Crystal, Space group, System, Functional, Remark, Elastic Debye temperature [K], observed
Mg3N2O8, P21/c, -, DFT (PBE), -, 589.8, -
AlGa2Sb3, Imm2, at 8 GPa, DFT (PBEsol), -, 263.9, -
CaS2Sr, P4/mmm, -, PBEsol+D3, -, 390.1, -
L10 TiGa, P4/mmm, -, WC, -, 449.9, -
Al4As3P, Pmm2, -, PET-OMat-S (machine-learned potential), -, 410.9, -
PbTe, Fm-3m, -, DFT-LDA, -, 192.1, "Debye temperature 125 K (cubic, single crystal)"
bct Sn, I4/mmm, -, DFT-LDA, -, 142.2, Sn (I41/amd): Debye temperature 200 K (low-temperature value)
O6SnZr2, C2, -, DFT (PBEsol), -, 173.8, -
Cu2InGaO4, P2/m, -, DFT (PBEsol), -, 395.9, -
FLi, -, -, DFT (PBE), -, 711.0, Debye temperature 740 K (value at 0 K)
CuAu-type As2GaIn, -, -, DFT (PBE), doubtful, 261.9, -
CoF4Mg, Cmmm, -, DFT (PBEsol), -, 491.8, -